CrSBr(001) covered by RuAl(110) by r2SCAN+rVV10 -> shortest nearest-neighbour distance across the interface 2.66 Å, interface dipole (ID) -0.69 eV
cubic LaAlO3(110) covered by NbIr(110) by r2SCAN+rVV10 -> shortest nearest-neighbour distance across the interface 1.93 Å, interface dipole (ID) 0.75 eV
P-6m2 WN(0001) on P63/mmc Zr2N2S(0001) by r2SCAN+rVV10 -> shortest nearest-neighbour distance across the interface 2.03 Å, interface dipole (ID) 1.33 eV
Im-3m Mo(110) on P4/nmm LaCuOS(001) by r2SCAN+rVV10 -> shortest nearest-neighbour distance across the interface 2.49 Å, interface dipole (ID) 1.47 eV
HgCdTe2(100) [zincblende (110)] covered by ZrMo2(110) by r2SCAN+rVV10 -> shortest nearest-neighbour distance across the interface 2.83 Å, interface dipole (ID) -0.42 eV
Fm-3m LaTe(100) on Fm-3m GeTe(100) by r2SCAN+rVV10 -> shortest nearest-neighbour distance across the interface 3.12 Å, interface dipole (ID) -1.27 eV
BP(100) covered by GdInO3(10-10) by r2SCAN+rVV10 -> shortest nearest-neighbour distance across the interface 1.33 Å, interface dipole (ID) -1.64 eV
Ta3N5(001) covered by NdS(100) by r2SCAN+rVV10 -> shortest nearest-neighbour distance across the interface 2.35 Å, interface dipole (ID) -0.67 eV
SrSiO3(10-1) covered by 1T'-MoTe2(001) by r2SCAN+rVV10 -> shortest nearest-neighbour distance across the interface 2.52 Å, interface dipole (ID) 0.40 eV
P63/mmc Ru(10-11) on Pmc21 ScAlN2(110) [wurtzite (10-10)] by r2SCAN+rVV10 -> shortest nearest-neighbour distance across the interface 2.01 Å, interface dipole (ID) 1.88 eV
Ba2MgWO6(100) covered by ScNi2(111) by r2SCAN+rVV10 -> shortest nearest-neighbour distance across the interface 2.12 Å, interface dipole (ID) -0.81 eV
P4/mmm TiAl(110) on I4/mmm Ba2SnO4(001) by r2SCAN+rVV10 -> shortest nearest-neighbour distance across the interface 1.85 Å, interface dipole (ID) 3.41 eV
trigonal La2O3(01-11) covered by FeCo(110) by r2SCAN+rVV10 -> shortest nearest-neighbour distance across the interface 1.91 Å, interface dipole (ID) 2.21 eV
R-3m PdCoO2(0001) on P3121 GaPO4(0001) by r2SCAN+rVV10 -> shortest nearest-neighbour distance across the interface 2.05 Å, interface dipole (ID) -1.69 eV
P63/mmc Nb4AlC3(0001) on Fddd SrN6(011) by r2SCAN+rVV10 -> shortest nearest-neighbour distance across the interface 2.03 Å, interface dipole (ID) 0.58 eV
SnF3(100) covered by Ir(100) by r2SCAN+rVV10 -> shortest nearest-neighbour distance across the interface 2.15 Å, interface dipole (ID) -1.34 eV
BaHfN2(001) covered by Ag(100) by r2SCAN+rVV10 -> shortest nearest-neighbour distance across the interface 2.48 Å, interface dipole (ID) 2.95 eV
GaP(110) covered by Nb3Sn(110) by r2SCAN+rVV10 -> shortest nearest-neighbour distance across the interface 2.42 Å, interface dipole (ID) -1.24 eV
LaAsTe(001) covered by PrPt2(110) by r2SCAN+rVV10 -> shortest nearest-neighbour distance across the interface 2.44 Å, interface dipole (ID) 0.24 eV
ZnCr2O4(100) covered by Mo2N(001) by r2SCAN+rVV10 -> shortest nearest-neighbour distance across the interface 1.98 Å, interface dipole (ID) -1.96 eV
tetragonal HfO2(001) covered by PaN(100) by r2SCAN+rVV10 -> shortest nearest-neighbour distance across the interface 2.28 Å, interface dipole (ID) -0.69 eV
Ag2BaSnSe4(001) covered by RhSi(100) by r2SCAN+rVV10 -> shortest nearest-neighbour distance across the interface 2.36 Å, interface dipole (ID) -0.26 eV
BaCu2S2(100) covered by YGe(010) by r2SCAN+rVV10 -> shortest nearest-neighbour distance across the interface 2.33 Å, interface dipole (ID) -1.30 eV
Sr2PdO3(001) covered by Cu3Sn(001) by r2SCAN+rVV10 -> shortest nearest-neighbour distance across the interface 2.24 Å, interface dipole (ID) 2.16 eV